Simulation summary

formula, symmetry, system, method, result
Co1 Ge1 Si1 V1, Pmm2, superlattice with 1/1 periodicity, DFT-LDA, calculated E_gap 0.00 eV
ordered CuAl0.5Ga0.5O2, P-6m2, superlattice with 2/2 periodicity, HSE06 hybrid DFT, density 5.705 g/cm^3; average nearest-neighbour interatomic distance 1.881 Å; lattice constant a 2.917 Å; lattice parameter c 22.73 Å; average bond length from Al to its 6 closest atoms 1.931 Å; average bond length from Ga to its 6 closest atoms 1.971 Å